Calculated properties

DFT-PBE predicts that the (10-10) surface of Hf2S (P63/mmc) (11.7 Å film) has a DOS within ~0.2 eV of EF of 0.741 states/eV per atom.